Calculated properties

1. Ba2HfO4 (space group No. 139), hydrogen at an interstitial site (H_i): the study of a defect (r2SCAN, against HSE06's band edges) defect's formation energy in mid-gap, under the growth that favours it 0.82 eV